First-principles data

A neutral N vacancy in TaNbN2 (P-6m2) (36-atom cell, from the pure elements) was studied in MACE-MPA-0 (machine-learned potential), where its E_form equals 3.42 eV.

Within PBE0@PBE, the (10-10) facet of hexagonal GaP (6.6 Å thick) is found to have a valence band maximum below the vacuum level of 6.08 eV. When GaP (F-43m) is measured, the ionisation energy is 5.86 eV.

Within PBE+D3(BJ), the (1 1 0) facet of chalcopyrite CuGaSe₂ (5.9 Å thick) (remark: doubtful: it includes the strain energy of another functional's geometry) is found to have a surface formation energy of 0.57 J/m^2.

BiSbTe₃ (No. 12) was studied in PBE+D3(BJ), where its lattice parameter along the a axis equals 20.21 Å, its b-axis lattice constant equals 4.327 Å, its lattice parameter c equals 7.506 Å, its density equals 7.277 g cm⁻³, its mean nearest-neighbour distance equals 3.044 Å and its conventional unit cell angle β equals 97.07 °.

A 2D slab of BiSbSTe₂ was studied in r2SCAN (remark: doubtful), where its electron affinity equals 3.93 eV.

Within PBE, a (11-20)-oriented film of TiTaC (thickness ≈ 9 Å, Al substituted for the outermost Ta) is found to have a work function φ of 3.91 eV.

Within PBEsol, the (11-20) facet of CrFeSeTe (No. 156) (3.9 Å thick) is found to have a surface formation energy of 0.47 J/m^2.

The (1 1 0) facet of zinc-blende TaC (13.6 Å thick) was studied in r2SCAN, where its mean nearest-neighbour distance equals 2.054 Å, its slab thickness between the outermost nuclei equals 12.01 Å and its shortest interatomic distance d_min equals 2.009 Å.

InGa2Al3AsP5 (Cm) was studied in PET-OMat-S (machine-learned potential), where its compression modulus equals 72 GPa.

A neutral carbon vacancy (site 1 of 6) in SnSi₅C₆ (No. 8) (36-atom host supercell, chemical potentials taken from the elemental phases) was studied in LAK (remark: doubtful: it includes the strain energy of another functional's geometry), where its E_form equals 2.03 eV.

vacancy-ordered double perovskite Cs₂SnCl₆ was studied in PBEsol, where its lattice parameter along the a axis equals 10.33 Å, its density equals 3.603 g cm⁻³, its mean nearest-neighbour distance equals 2.716 Å and its shortest interatomic distance d_min equals 2.449 Å. Measurements on it find a = 10.35 Å (K2PtCl6 type).

The (1 1 0) facet of TeSe (No. 123) (11.6 Å thick) was studied in PBE, where its work function φ equals 4.93 eV.

Within PBE, the (11-20) facet of InGaO₃ (No. 161) (10.5 Å thick) (remark: doubtful: it includes the strain energy of another functional's geometry) is found to have a surface formation energy of 1.00 J/m^2.

Within r2SCAN+rVV10, Bi₄Sb₄S₆Te₅Se (No. 6) is found to have a harmonic average of the effective mass of holes over crystal directions of 1.600 m_0.

A neutral cobalt vacancy in CoAgAs₄ (No. 14) (24-atom host supercell, chemical potentials taken from the elemental phases) was studied in PBE, where its E_form equals 1.71 eV.

The (1 0 0) facet of TiVO₄ (No. 119) (5.6 Å thick) was studied in MACE-MPA-0 (machine-learned potential), where its surface formation energy equals 0.63 J/m^2.

Within PBE, the (0001) surface of Pt3In2 (P63/mmc) (13.7 Å film) is found to have a work function φ of 4.82 eV.

Within SevenNet-0 (machine-learned potential), Hf₄Ni₄Pb₃Si (No. 215) is found to have a VRH shear modulus G of 36.00 GPa, an E_VRH of 99.41 GPa, a highest Γ-point phonon frequency of the simulation cell of 255.3 cm^-1 and a formation energy referenced to the F-43m phases of HfNiSi and HfNiPb of 17.27 meV atom⁻¹.

Sn substituting for Si in MgSiO3 (R32) (1 in 8) was studied in HSE06@PBE, where its computed largest energy gap near the Fermi level equals 5.749 eV and its computed gap between the highest occupied and lowest unoccupied levels equals 5.749 eV. Experiment gives undoped MgSiO3 (enstatite, Pbca) a band gap of 8.8 eV (300 K, normal-incidence specular reflectance).

The (001) surface of Co2Cu (P2/m) (6.1 Å film) was studied in PBEsol, where its magnetization M equals 1.15 μ_B/atom.

The (1 0 0) facet of ordered Ge₀.₅Si₀.₅O₂ (No. 113) (8.7 Å thick) was studied in PBE, where its electron affinity equals 5.54 eV.

Within PBE, InGa₂Al₂Sb₅ (No. 8) is found to have a formation energy of -0.15 eV/atom.

LiGaAsI (No. 160) was studied in HSE06@PBE, where its computed minimum direct band gap equals 1.238 eV.

herzenbergite (SnS) was studied in HSEsol, where its computed minimum direct band gap equals 1.567 eV. Experimentally, it has a smallest direct gap of 1.3 eV (orthorhombic, approximate).

NbMoSe₄ (No. 59) was studied in PBE+D3(BJ), where its lattice parameter along the a axis equals 3.351 Å, its b-axis lattice constant equals 12.51 Å, its lattice parameter c equals 5.808 Å, its density equals 6.886 g cm⁻³, its mean nearest-neighbour distance equals 2.546 Å and its mean interlayer distance equals 6.253 Å.

Within LDA, a sheet of Ge5SiAsP5 (remark: doubtful) is found to have a valence band maximum below the vacuum level of 5.85 eV.

Within r2SCAN+SOC, Mo₆C₅ (No. 12) (remark: doubtful: it includes the strain energy of another functional's geometry) is found to have a formation energy of 0.00 eV/atom.

Within PBE, indium-site zinc in InNa₃O₂ (No. 47) (1 out of 4) is found to have an energy of substitution of -0.75 eV.

The (1 1 0) facet of YCu (No. 221) (14.7 Å thick) was studied in PBE, where its work function φ equals 3.25 eV.

Zr3Ga2 (P4/mbm) was studied in PBE (remark: doubtful: it includes the strain energy of another functional's geometry), where its formation energy equals -0.54 eV/atom.

Within PET-OMAD-S (machine-learned potential), the (100) surface of In4AlP2As3 (C2) (9.4 Å film) is found to have a surface formation energy of 0.83 J/m^2.

Within PBE, the (1 1 0) facet of CsCl-type CoGa (8.2 Å thick) is found to have a mean nearest-neighbour distance of 2.463 Å, a slab thickness between the outermost nuclei of 6.501 Å and a shortest interatomic distance d_min of 2.424 Å.